Relaxed structures from a DFT study of interstitial N at the Si core of the basal 30° Shockley partial in SiC (P63mc)

They can include metastable forms and reference structures, such as a clean host or a free molecule. Learned potentials proposed many of the starting structures, and made any amorphous part.

The defect in the dipole's cell (C448NSi448, charge +1), relaxed in r2SCAN:
897
Lattice="19.1785 -20.1684 -0.681 18.2296 20.1684 0.7312 0 0 12.3107" pbc="T T T"
Si 11.868 0.263 0.046
C 15.393 -0.331 0.086
C 17.263 -17.957 0.182
Si 20.833 -17.332 0.194
C 20.884 -15.442 0.249
Si 19.112 -4.726 0.246
C 19.06 -2.83 0.172
C 24.439 -2.78 0.233
Si 15.494 -2.219 0.197
Si 20.823 -2.193 0.153
C 15.546 -15.435 0.27
Si 19.112 -14.808 0.256
C 13.802 -12.904 0.347
C 19.14 -12.912 0.29
C 24.501 -12.928 0.325
Si 15.584 -12.287 0.316
Si 20.926 -12.287 0.297
C 15.593 -10.403 0.322
C 20.934 -10.394 0.315
Si 17.371 -9.77 0.306
Si 22.716 -9.759 0.345
C 17.366 -7.877 0.295
Si 15.586 -7.26 0.303
Si 20.924 -7.238 0.308
C 15.567 -5.375 0.277
C 20.907 -5.344 0.272
Si 13.785 -4.756 0.313
Si 24.482 -4.682 0.328
C 13.745 -2.863 0.277
Si 10.251 -2.319 0.336
Si 26.204 -2.104 0.307
C 10.259 -10.387 0.412
C 26.29 -10.408 0.408
Si 12.039 -9.771 0.366
C 12.036 -7.891 0.353
C 22.711 -7.853 0.352
Si 10.255 -7.284 0.411
Si 26.291 -7.206 0.441
C 10.252 -5.413 0.419
C 26.29 -5.277 0.437
Si 28.072 -9.773 0.471
C 28.07 -7.857 0.506
Si 8.481 -4.784 0.492
C 8.488 -2.907 0.534
C 31.671 -5.35 0.617
Si 29.893 -4.699 0.579
C 29.924 -2.795 0.641
Si 8.665 0.246 0.592
C 3.22 -2.844 0.666
Si 4.998 -2.221 0.65
Si 31.746 -2.196 0.707
C 5.071 -0.328 0.749
C 31.856 -0.297 0.834
Si 3.323 0.312 0.778
Si 35.418 0.321 0.83
Si 30.116 0.349 0.894
C 3.422 2.202 0.875
Si 7.048 2.785 0.941
Si 33.735 2.846 0.944
C 8.845 2.112 0.991
C 30.185 2.245 0.993
C 7.088 4.682 1.002
Si 5.301 5.337 0.97
Si 32.014 5.376 1.046
Si 28.471 2.989 1.086
C 28.482 4.838 1.123
Si 10.696 5.292 1.128
C 10.69 7.207 1.134
Si 7.112 7.856 1.055
Si 28.487 7.912 1.147
Si 24.987 0.473 1.249
C 24.957 2.341 1.211
Si 26.706 5.45 1.193
C 26.707 7.316 1.202
Si 12.471 7.849 1.213
C 12.465 9.75 1.227
Si 24.926 10.406 1.213
C 24.93 12.284 1.215
Si 23.185 2.915 1.319
C 12.495 4.68 1.26
C 17.858 4.731 1.349
C 23.162 4.788 1.29
Si 16.07 5.351 1.324
Si 21.385 5.396 1.323
C 16.049 7.247 1.283
C 21.375 7.281 1.296
Si 17.823 7.881 1.299
Si 23.146 7.912 1.265
C 17.817 9.768 1.29
C 23.148 9.786 1.253
Si 14.249 10.387 1.268
Si 19.595 10.405 1.286
C 14.254 12.29 1.29
C 19.604 12.296 1.296
Si 12.473 12.919 1.264
Si 17.829 12.916 1.309
Si 23.159 12.913 1.263
C 17.854 14.806 1.342
C 23.175 14.794 1.298
Si 16.084 15.437 1.346
Si 21.411 15.433 1.336
C 14.338 2.188 1.42
C 19.693 2.224 1.409
Si 12.521 2.783 1.354
Si 17.905 2.842 1.417
C 16.133 17.333 1.404
Si 17.923 17.964 1.419
C 23.319 -0.259 1.493
Si 19.789 0.329 1.525
C 17.998 19.859 1.492
C 18.051 -0.319 1.573
Si 14.45 0.298 1.6
C 19.926 -17.959 1.718
Si 18.164 -17.329 1.732
C 16.399 -2.845 1.738
C 21.755 -2.802 1.724
Si 18.154 -2.207 1.695
Si 23.532 -2.147 1.735
C 12.663 -0.353 1.695
C 18.211 -15.44 1.787
Si 16.444 -14.805 1.811
Si 21.791 -14.815 1.799
C 16.469 -12.913 1.846
C 21.818 -12.915 1.834
Si 18.252 -12.288 1.833
C 18.261 -10.4 1.844
C 14.697 -7.88 1.849
C 20.035 -7.866 1.845
Si 18.252 -7.25 1.829
C 18.232 -5.361 1.795
Si 16.446 -4.738 1.8
Si 21.797 -4.703 1.807
Si 12.83 -2.235 1.808
Si 12.923 -12.273 1.897
Si 23.606 -12.294 1.861
C 12.928 -10.398 1.897
C 23.611 -10.395 1.887
Si 14.704 -9.77 1.864
Si 20.041 -9.764 1.851
Si 25.396 -9.762 1.938
Si 12.916 -7.265 1.881
Si 23.606 -7.218 1.898
C 12.897 -5.38 1.867
C 23.6 -5.311 1.871
Si 11.116 -4.758 1.942
Si 9.366 -9.771 1.962
C 9.364 -7.897 1.955
C 25.392 -7.847 1.959
Si 7.591 -7.274 2.015
C 7.6 -5.4 2.042
Si 27.187 -4.613 2.003
C 11.069 -2.833 1.95
C 27.182 -2.616 2.008
Si 28.964 -7.224 2.062
C 28.972 -5.307 2.09
Si 5.84 -4.748 2.103
Si 7.666 -2.259 2.116
Si 32.586 -4.729 2.175
C 5.876 -2.856 2.163
C 32.635 -2.829 2.236
Si 2.348 -2.208 2.216
Si 29.037 -2.15 2.192
C 7.824 -0.368 2.196
Si 27.574 0.596 2.237
Si 34.435 -2.204 2.27
C 2.416 -0.313 2.293
Si 0.664 0.319 2.314
Si 6.023 0.286 2.278
C 34.522 -0.307 2.357
Si 32.77 0.328 2.384
C 6.122 2.173 2.447
Si 4.341 2.819 2.432
C 29.21 -0.271 2.451
C 32.839 2.218 2.476
Si 31.09 2.864 2.533
C 4.392 4.712 2.492
N 25.912 0.022 2.627
C 27.593 2.394 2.647
Si 9.778 2.724 2.622
C 9.789 4.642 2.63
C 31.119 4.75 2.588
Si 7.999 5.305 2.566
C 8.008 7.217 2.597
Si 25.83 2.984 2.728
C 25.819 4.834 2.743
Si 29.367 5.424 2.658
C 29.373 7.296 2.68
Si 9.793 7.843 2.664
C 9.789 9.75 2.696
C 25.816 9.783 2.744
Si 13.392 5.326 2.801
Si 24.039 5.427 2.811
C 13.374 7.227 2.765
C 18.715 7.262 2.844
C 24.037 7.301 2.8
Si 15.152 7.865 2.812
Si 20.485 7.897 2.835
Si 25.814 7.914 2.754
C 15.145 9.758 2.81
C 20.484 9.779 2.822
Si 11.57 10.388 2.758
Si 16.925 10.395 2.828
Si 22.26 10.41 2.8
C 11.57 12.3 2.789
C 16.934 12.292 2.843
C 22.268 12.295 2.805
Si 15.156 12.913 2.837
Si 20.496 12.918 2.836
C 11.605 2.133 2.896
C 22.336 2.259 2.887
Si 15.234 2.824 2.947
Si 20.555 2.865 2.929
C 15.187 4.713 2.865
C 20.515 4.751 2.875
Si 18.733 5.37 2.88
C 15.182 14.806 2.87
C 20.518 14.804 2.869
Si 18.751 15.437 2.89
C 18.794 17.331 2.947
Si 22.409 0.366 3.01
C 17.033 2.208 2.968
C 15.404 -0.334 3.132
C 20.686 -0.301 3.083
Si 17.146 0.313 3.088
Si 20.828 -2.188 3.233
C 17.265 -17.958 3.261
Si 20.834 -17.333 3.27
C 15.548 -15.436 3.348
C 20.885 -15.442 3.326
Si 19.112 -14.809 3.333
C 20.908 -5.341 3.348
Si 19.113 -4.724 3.324
C 13.746 -2.867 3.334
C 19.064 -2.828 3.251
C 24.505 -2.73 3.333
Si 15.495 -2.222 3.262
Si 11.791 0.253 3.296
C 13.803 -12.906 3.425
C 19.14 -12.913 3.367
C 24.499 -12.925 3.401
Si 15.585 -12.287 3.392
Si 20.926 -12.288 3.374
C 15.593 -10.404 3.397
C 20.934 -10.396 3.392
Si 12.038 -9.774 3.443
Si 17.371 -9.77 3.383
Si 22.716 -9.761 3.42
C 12.035 -7.893 3.43
C 17.365 -7.877 3.371
C 22.711 -7.857 3.424
Si 15.586 -7.26 3.38
Si 20.925 -7.237 3.384
C 15.568 -5.375 3.352
Si 13.786 -4.758 3.386
Si 24.512 -4.659 3.411
C 10.257 -10.391 3.492
C 26.29 -10.409 3.482
Si 28.073 -9.778 3.547
Si 10.255 -7.285 3.48
Si 26.292 -7.22 3.509
C 10.25 -5.416 3.489
C 26.298 -5.308 3.51
C 28.073 -7.866 3.581
Si 8.478 -4.79 3.581
C 8.475 -2.917 3.645
Si 10.23 -2.317 3.597
C 31.682 -5.359 3.693
Si 29.905 -4.718 3.655
C 3.22 -2.843 3.738
C 29.952 -2.815 3.718
Si 5 -2.221 3.719
Si 26.302 -2.031 3.661
Si 31.76 -2.199 3.783
C 5.08 -0.327 3.792
Si 3.327 0.312 3.834
Si 8.592 0.261 3.842
C 31.877 -0.301 3.908
Si 35.421 0.32 3.911
C 3.424 2.201 3.949
Si 30.139 0.346 3.959
Si 7.034 2.8 4.026
Si 33.738 2.845 4.022
Si 5.298 5.341 4.048
Si 25.034 0.515 4.129
C 8.81 2.136 4.088
C 30.201 2.237 4.074
C 7.08 4.692 4.081
Si 32.016 5.375 4.124
Si 7.111 7.855 4.131
C 10.217 -0.508 4.16
Si 28.478 2.937 4.165
C 28.477 4.8 4.209
Si 10.697 5.292 4.201
C 10.69 7.206 4.209
Si 28.485 7.907 4.23
C 24.967 2.347 4.275
C 12.501 4.685 4.331
Si 26.704 5.421 4.28
C 26.706 7.296 4.286
Si 12.473 7.846 4.289
Si 23.148 7.907 4.346
C 12.468 9.746 4.302
C 23.149 9.783 4.333
Si 14.25 10.385 4.344
Si 24.926 10.405 4.292
C 24.93 12.284 4.292
Si 12.479 12.913 4.342
Si 23.159 12.913 4.339
Si 12.534 2.793 4.425
Si 23.191 2.915 4.395
C 17.859 4.729 4.428
C 23.166 4.785 4.367
Si 16.07 5.349 4.403
Si 21.388 5.394 4.401
C 16.049 7.245 4.361
C 21.377 7.279 4.374
Si 17.823 7.88 4.378
C 17.817 9.767 4.368
Si 19.595 10.404 4.365
C 14.259 12.286 4.367
C 19.604 12.296 4.375
Si 17.829 12.916 4.387
C 17.855 14.805 4.42
C 23.175 14.794 4.371
Si 16.084 15.435 4.423
Si 21.411 15.433 4.411
C 23.376 -0.246 4.537
C 14.354 2.19 4.492
C 19.698 2.224 4.49
Si 17.907 2.84 4.496
C 16.132 17.332 4.482
Si 17.923 17.963 4.497
Si 19.795 0.329 4.61
C 18 19.858 4.573
C 18.044 -0.316 4.656
Si 14.535 0.297 4.662
C 19.93 -17.961 4.795
Si 18.166 -17.33 4.81
C 16.39 -2.841 4.815
C 21.766 -2.799 4.798
Si 18.15 -2.205 4.773
Si 23.547 -2.145 4.804
C 12.847 -0.368 4.751
C 18.212 -15.441 4.865
Si 16.445 -14.805 4.889
Si 21.787 -14.812 4.877
C 16.469 -12.913 4.924
C 21.816 -12.914 4.912
Si 18.252 -12.288 4.911
Si 23.605 -12.296 4.939
C 18.26 -10.4 4.922
Si 14.708 -9.777 4.941
Si 20.041 -9.765 4.927
C 14.708 -7.894 4.927
C 20.034 -7.867 4.92
Si 18.25 -7.25 4.905
C 12.931 -5.419 4.945
C 18.23 -5.36 4.871
C 23.6 -5.326 4.932
Si 16.442 -4.736 4.877
Si 21.802 -4.704 4.88
Si 12.876 -2.262 4.882
Si 12.923 -12.277 4.975
C 12.928 -10.4 4.975
C 23.61 -10.398 4.964
Si 9.366 -9.769 5.04
Si 25.396 -9.769 5.014
C 9.366 -7.891 5.033
C 25.394 -7.858 5.034
Si 12.932 -7.286 4.959
Si 23.607 -7.228 4.967
Si 11.157 -4.838 5.016
C 11.17 -3.009 5.02
C 26.252 -0.439 4.952
Si 7.589 -7.275 5.094
Si 28.986 -7.262 5.14
C 7.592 -5.404 5.122
Si 27.234 -4.744 5.074
C 27.294 -2.885 5.098
C 29.012 -5.373 5.167
Si 5.83 -4.754 5.181
C 5.844 -2.869 5.242
Si 7.602 -2.251 5.198
Si 32.59 -4.734 5.253
C 32.64 -2.834 5.318
Si 2.355 -2.208 5.294
Si 29.075 -2.217 5.271
Si 34.438 -2.206 5.35
C 7.613 -0.359 5.296
C 2.435 -0.313 5.37
C 34.524 -0.31 5.438
Si 0.673 0.317 5.392
Si 5.927 0.302 5.369
C 29.273 -0.306 5.482
Si 32.774 0.324 5.462
C 6.098 2.187 5.527
Si 4.331 2.831 5.511
Si 27.653 0.474 5.618
C 32.844 2.214 5.556
Si 31.099 2.862 5.608
C 4.385 4.719 5.569
Si 8.001 5.306 5.643
C 27.593 2.306 5.721
Si 9.797 2.737 5.689
C 9.795 4.649 5.707
C 31.122 4.746 5.667
Si 29.367 5.411 5.733
C 8.008 7.216 5.674
Si 9.793 7.84 5.741
Si 25.825 2.895 5.832
C 25.819 4.771 5.835
C 13.373 7.224 5.844
C 29.373 7.286 5.757
Si 25.815 7.907 5.832
C 9.791 9.744 5.773
C 25.816 9.78 5.821
Si 11.577 10.376 5.836
C 10.243 -0.517 5.899
C 15.186 4.712 5.946
Si 13.39 5.322 5.882
Si 24.046 5.402 5.893
C 18.718 7.259 5.922
C 24.042 7.284 5.879
Si 15.151 7.862 5.89
Si 20.488 7.892 5.914
C 15.145 9.755 5.888
C 20.485 9.776 5.901
Si 16.925 10.394 5.906
Si 22.261 10.408 5.877
C 11.586 12.277 5.867
C 16.935 12.29 5.921
C 22.269 12.295 5.882
Si 15.157 12.91 5.915
Si 20.496 12.918 5.914
C 15.184 14.803 5.949
C 20.519 14.804 5.947
C 11.636 2.151 5.956
C 17.031 2.208 6.049
C 22.358 2.249 5.967
Si 15.231 2.822 6.027
Si 20.569 2.857 6.009
C 20.523 4.744 5.953
Si 18.738 5.366 5.958
Si 18.752 15.437 5.968
C 18.798 17.331 6.026
Si 22.48 0.36 6.083
C 15.396 -0.33 6.242
C 20.729 -0.299 6.158
Si 11.867 0.263 6.202
Si 17.144 0.314 6.184
C 17.266 -17.959 6.34
Si 20.832 -17.333 6.35
C 19.066 -2.827 6.323
Si 20.833 -2.191 6.305
C 15.549 -15.437 6.426
C 20.884 -15.443 6.405
Si 19.112 -14.809 6.411
C 19.139 -12.913 6.445
C 17.365 -7.877 6.449
C 15.567 -5.375 6.432
C 20.908 -5.348 6.419
Si 19.115 -4.725 6.398
C 13.746 -2.863 6.432
C 24.494 -2.804 6.399
Si 15.495 -2.219 6.352
C 13.804 -12.907 6.502
C 24.5 -12.93 6.479
Si 15.585 -12.288 6.471
Si 20.925 -12.289 6.452
C 15.593 -10.404 6.477
C 20.933 -10.397 6.469
Si 12.037 -9.775 6.522
Si 17.371 -9.77 6.461
Si 22.716 -9.764 6.497
C 12.035 -7.894 6.508
C 22.712 -7.86 6.499
Si 15.585 -7.26 6.457
Si 20.925 -7.241 6.458
Si 13.786 -4.756 6.468
Si 24.493 -4.713 6.478
Si 10.251 -2.319 6.492
C 26.286 -0.498 6.484
C 10.256 -10.394 6.568
C 26.289 -10.413 6.561
Si 28.075 -9.787 6.626
Si 10.255 -7.285 6.567
Si 26.29 -7.248 6.594
C 10.252 -5.414 6.574
C 26.296 -5.35 6.593
Si 8.481 -4.784 6.648
Si 26.35 -2.334 6.598
C 28.077 -7.88 6.661
Si 29.912 -4.74 6.736
C 8.488 -2.907 6.69
Si 8.665 0.246 6.748
C 31.689 -5.367 6.774
C 3.219 -2.844 6.822
C 29.966 -2.833 6.809
Si 4.998 -2.221 6.805
Si 31.769 -2.209 6.869
C 5.071 -0.328 6.905
Si 3.323 0.312 6.933
C 31.88 -0.309 6.995
Si 30.153 0.339 7.032
Si 35.421 0.319 6.99
C 3.422 2.202 7.03
C 8.845 2.112 7.146
C 30.206 2.228 7.149
Si 7.048 2.785 7.096
Si 33.739 2.844 7.102
Si 5.301 5.335 7.125
Si 28.485 2.925 7.239
C 7.088 4.682 7.157
Si 32.018 5.374 7.201
Si 7.111 7.853 7.209
C 28.477 4.785 7.28
Si 10.696 5.291 7.282
C 10.69 7.205 7.289
Si 28.484 7.903 7.304
C 24.992 2.216 7.407
C 12.495 4.68 7.416
C 23.181 4.751 7.45
Si 26.702 5.408 7.354
C 16.05 7.245 7.439
C 26.706 7.286 7.36
Si 12.473 7.844 7.369
Si 23.151 7.9 7.422
C 12.469 9.741 7.383
C 17.817 9.766 7.446
C 23.149 9.778 7.408
Si 14.252 10.382 7.423
Si 19.595 10.403 7.442
Si 24.925 10.403 7.369
C 14.262 12.283 7.446
C 24.929 12.282 7.37
Si 12.484 12.904 7.42
Si 23.159 12.912 7.419
Si 12.521 2.783 7.509
Si 23.214 2.865 7.49
C 17.861 4.728 7.505
Si 16.072 5.349 7.48
Si 21.398 5.377 7.479
C 21.383 7.268 7.452
Si 17.824 7.878 7.455
C 19.604 12.295 7.452
Si 17.829 12.915 7.465
C 17.855 14.804 7.498
C 23.175 14.793 7.453
Si 16.085 15.434 7.502
Si 21.411 15.433 7.492
Si 25.088 0.318 7.63
C 14.338 2.188 7.574
C 19.702 2.221 7.564
Si 17.911 2.84 7.572
C 16.134 17.331 7.562
Si 17.924 17.962 7.575
C 18.064 -0.319 7.726
C 23.359 -0.307 7.67
Si 19.809 0.326 7.678
C 18 19.858 7.65
Si 18.157 -2.208 7.847
C 12.663 -0.353 7.849
Si 14.45 0.297 7.754
C 19.927 -17.96 7.874
Si 18.165 -17.329 7.889
C 18.212 -15.44 7.943
C 18.233 -5.362 7.947
C 16.401 -2.845 7.891
C 21.746 -2.822 7.871
Si 23.521 -2.197 7.876
Si 16.445 -14.805 7.967
Si 21.79 -14.816 7.954
C 16.47 -12.914 8.001
C 21.816 -12.917 7.989
Si 18.252 -12.289 7.988
Si 23.605 -12.297 8.016
C 18.261 -10.4 7.999
C 23.609 -10.4 8.042
Si 14.704 -9.771 8.019
Si 20.041 -9.766 8.005
C 14.697 -7.881 8.004
C 20.036 -7.868 7.998
Si 12.916 -7.266 8.036
Si 18.252 -7.251 7.982
Si 23.604 -7.239 8.048
C 12.898 -5.38 8.022
C 23.592 -5.34 8.015
Si 16.447 -4.738 7.953
Si 21.791 -4.72 7.956
Si 12.831 -2.235 7.963
Si 12.923 -12.277 8.05
C 12.927 -10.401 8.052
Si 9.364 -9.773 8.116
Si 25.394 -9.775 8.095
C 9.363 -7.899 8.11
C 25.39 -7.868 8.119
Si 11.116 -4.758 8.097
C 11.069 -2.833 8.105
Si 7.59 -7.274 8.169
Si 28.981 -7.261 8.218
C 7.6 -5.4 8.196
C 29 -5.364 8.248
Si 27.215 -4.748 8.159
C 27.253 -2.86 8.16
Si 5.84 -4.748 8.258
Si 32.591 -4.734 8.334
C 5.876 -2.856 8.318
Si 7.665 -2.259 8.271
Si 29.053 -2.22 8.336
C 32.642 -2.834 8.403
Si 2.348 -2.208 8.372
Si 34.438 -2.206 8.431
C 7.825 -0.368 8.351
C 2.416 -0.313 8.45
Si 6.024 0.286 8.433
C 29.189 -0.306 8.531
C 34.52 -0.309 8.52
Si 0.665 0.318 8.472
Si 32.767 0.325 8.548
C 6.122 2.173 8.602
C 32.842 2.215 8.635
Si 4.341 2.819 8.587
C 4.391 4.712 8.647
Si 27.576 0.484 8.685
Si 31.096 2.862 8.69
C 31.121 4.746 8.742
Si 7.999 5.304 8.722
C 27.588 2.301 8.787
Si 9.778 2.724 8.777
C 9.789 4.641 8.786
Si 29.367 5.409 8.807
C 8.007 7.216 8.753
C 29.373 7.286 8.83
Si 9.793 7.839 8.82
Si 25.822 2.911 8.921
C 25.821 4.779 8.911
C 13.374 7.226 8.922
Si 25.815 7.907 8.905
C 9.791 9.743 8.854
C 25.815 9.778 8.896
Si 11.575 10.376 8.914
C 11.582 12.28 8.945
C 15.188 4.712 9.02
C 20.522 4.74 9.031
Si 13.392 5.325 8.957
Si 18.738 5.365 9.035
Si 24.046 5.401 8.971
C 18.718 7.258 8.999
C 24.042 7.283 8.957
Si 15.152 7.863 8.968
Si 20.489 7.89 8.99
C 15.145 9.755 8.967
C 20.485 9.774 8.977
Si 16.925 10.394 8.984
Si 22.26 10.407 8.953
C 16.935 12.29 9
C 22.268 12.293 8.959
Si 15.158 12.909 8.994
Si 20.496 12.918 8.991
C 15.185 14.803 9.028
C 20.518 14.803 9.025
Si 18.751 15.436 9.046
C 11.605 2.133 9.052
C 17.033 2.207 9.12
C 22.348 2.231 9.05
Si 15.234 2.823 9.101
Si 20.566 2.853 9.087
C 18.795 17.33 9.104
C 20.697 -0.309 9.239
C 26.041 -0.292 9.221
Si 17.147 0.311 9.238
Si 22.437 0.337 9.183
C 15.404 -0.335 9.285
C 17.264 -17.958 9.418
Si 20.834 -17.333 9.426
C 19.058 -2.832 9.404
Si 15.495 -2.223 9.416
Si 20.821 -2.198 9.382
C 15.548 -15.436 9.504
C 20.885 -15.442 9.482
Si 19.112 -14.808 9.488
C 19.139 -12.913 9.523
Si 15.585 -12.287 9.547
Si 20.925 -12.289 9.53
C 20.933 -10.396 9.547
Si 17.371 -9.77 9.538
C 17.366 -7.877 9.525
Si 15.586 -7.26 9.535
Si 20.923 -7.243 9.539
C 15.568 -5.375 9.506
C 20.904 -5.351 9.501
Si 13.787 -4.758 9.54
Si 19.111 -4.727 9.477
C 13.747 -2.868 9.489
C 24.455 -2.802 9.469
Si 11.79 0.253 9.45
C 13.804 -12.906 9.579
C 24.498 -12.926 9.558
C 10.257 -10.39 9.645
C 15.593 -10.404 9.552
C 26.289 -10.412 9.643
Si 12.038 -9.773 9.597
Si 22.716 -9.765 9.577
C 12.036 -7.893 9.585
C 22.71 -7.862 9.582
Si 10.255 -7.285 9.634
C 10.25 -5.416 9.644
Si 24.485 -4.709 9.559
Si 26.243 -2.18 9.553
Si 28.074 -9.783 9.705
C 28.073 -7.873 9.74
Si 26.287 -7.24 9.674
C 26.284 -5.338 9.671
Si 8.478 -4.79 9.736
Si 29.903 -4.72 9.816
C 8.475 -2.917 9.8
Si 10.23 -2.317 9.752
C 31.679 -5.358 9.851
C 3.22 -2.843 9.893
C 29.942 -2.809 9.884
Si 5 -2.221 9.875
Si 31.751 -2.2 9.943
C 5.08 -0.327 9.948
Si 3.327 0.312 9.99
Si 8.592 0.261 9.997
C 31.835 -0.299 10.065
Si 35.42 0.32 10.069
Si 30.09 0.357 10.13
C 3.425 2.201 10.105
C 8.81 2.136 10.243
C 30.19 2.239 10.224
Si 7.034 2.8 10.181
Si 33.737 2.845 10.18
C 7.08 4.692 10.237
Si 5.298 5.341 10.204
C 10.217 -0.508 10.315
Si 28.466 2.928 10.329
C 28.475 4.795 10.349
Si 32.017 5.375 10.278
Si 7.111 7.853 10.288
Si 10.698 5.292 10.357
Si 26.705 5.427 10.428
C 10.69 7.205 10.367
C 26.708 7.3 10.434
Si 12.473 7.845 10.447
Si 28.486 7.909 10.378
Si 24.925 10.405 10.444
C 24.93 12.285 10.446
C 24.979 2.267 10.489
C 12.501 4.685 10.487
C 23.173 4.763 10.526
C 16.049 7.245 10.517
C 21.38 7.272 10.53
Si 17.823 7.879 10.533
Si 23.149 7.906 10.497
C 12.467 9.745 10.462
C 17.817 9.767 10.523
C 23.148 9.782 10.484
Si 14.25 10.385 10.501
Si 19.595 10.403 10.519
C 14.257 12.286 10.524
C 19.604 12.295 10.529
Si 12.478 12.911 10.498
Si 17.829 12.915 10.543
Si 23.159 12.913 10.493
C 23.176 14.794 10.526
Si 25.073 0.378 10.648
C 14.354 2.189 10.646
C 19.693 2.219 10.641
Si 12.534 2.793 10.58
Si 17.904 2.838 10.649
Si 23.202 2.879 10.565
C 17.858 4.727 10.582
Si 16.069 5.349 10.557
Si 21.393 5.383 10.556
C 17.855 14.805 10.577
Si 16.085 15.435 10.581
Si 21.412 15.433 10.567
C 16.134 17.331 10.642
C 23.341 -0.284 10.733
Si 17.924 17.963 10.655
C 17.998 19.859 10.731
C 18.036 -0.319 10.806
Si 14.535 0.296 10.816
Si 19.784 0.324 10.757
C 21.739 -2.816 10.948
Si 18.148 -2.208 10.927
C 12.847 -0.368 10.905
C 19.93 -17.96 10.951
Si 18.166 -17.329 10.966
C 18.212 -15.44 11.021
Si 16.445 -14.804 11.045
Si 21.788 -14.811 11.033
C 18.229 -5.361 11.027
Si 16.441 -4.737 11.033
Si 21.79 -4.714 11.036
C 16.388 -2.842 10.971
Si 12.876 -2.262 11.037
Si 23.505 -2.172 10.953
C 16.468 -12.912 11.079
C 21.816 -12.913 11.068
Si 12.923 -12.273 11.127
Si 18.252 -12.288 11.066
Si 23.605 -12.295 11.096
C 12.929 -10.397 11.129
C 18.26 -10.4 11.077
C 23.61 -10.396 11.123
Si 14.709 -9.776 11.096
Si 20.041 -9.765 11.084
C 14.709 -7.893 11.082
C 20.035 -7.867 11.078
Si 12.933 -7.285 11.114
Si 18.25 -7.25 11.061
Si 23.603 -7.231 11.13
C 12.931 -5.419 11.1
C 23.59 -5.331 11.097
Si 9.367 -9.767 11.194
Si 25.395 -9.766 11.176
C 9.367 -7.889 11.188
C 25.391 -7.853 11.202
Si 7.59 -7.275 11.248
Si 11.157 -4.837 11.171
Si 27.193 -4.672 11.212
C 11.17 -3.009 11.175
C 27.197 -2.739 11.169
Si 28.969 -7.236 11.295
C 7.592 -5.404 11.277
C 28.978 -5.327 11.322
Si 5.83 -4.754 11.336
Si 32.585 -4.728 11.41
C 5.844 -2.869 11.398
Si 7.603 -2.251 11.353
Si 2.356 -2.208 11.45
Si 29.021 -2.16 11.412
C 32.632 -2.828 11.475
Si 34.432 -2.204 11.505
C 7.613 -0.359 11.451
C 2.436 -0.313 11.525
Si 0.674 0.318 11.547
Si 5.927 0.302 11.525
C 29.15 -0.261 11.636
C 34.51 -0.307 11.59
Si 32.755 0.329 11.617
C 6.098 2.187 11.683
C 32.835 2.218 11.71
Si 4.331 2.831 11.667
C 4.385 4.72 11.725
Si 9.797 2.737 11.845
Si 31.088 2.865 11.767
C 31.119 4.749 11.818
Si 8.001 5.306 11.799
C 8.008 7.217 11.831
C 27.574 2.394 11.87
C 9.795 4.649 11.863
Si 29.367 5.422 11.879
C 29.373 7.295 11.904
Si 9.793 7.842 11.899
C 9.789 9.748 11.932
Si 25.82 2.976 11.978
C 25.817 4.83 11.982
Si 13.389 5.323 12.038
Si 24.039 5.423 12.045
C 13.373 7.225 12.001
C 24.037 7.3 12.033
Si 15.151 7.864 12.046
Si 25.814 7.917 11.982
C 15.144 9.757 12.045
C 25.816 9.786 11.974
Si 11.571 10.385 11.992
Si 22.26 10.41 12.03
C 11.573 12.294 12.022
C 22.269 12.297 12.037
C 10.244 -0.517 12.055
C 11.636 2.151 12.111
C 22.335 2.246 12.124
C 15.185 4.712 12.101
C 20.517 4.746 12.108
Si 18.734 5.368 12.112
C 18.716 7.261 12.076
Si 20.486 7.895 12.067
C 20.484 9.778 12.054
Si 16.924 10.395 12.061
C 16.933 12.291 12.077
Si 15.155 12.912 12.071
Si 20.497 12.919 12.068
C 15.18 14.806 12.105
C 20.52 14.805 12.102
Si 18.753 15.437 12.124
C 25.931 -0.26 12.154
Si 22.415 0.352 12.243
Si 27.576 0.576 12.221
C 17.029 2.208 12.203
Si 15.229 2.823 12.182
Si 20.556 2.86 12.162
C 18.799 17.331 12.181
C 20.686 -0.306 12.313
Si 17.139 0.313 12.338
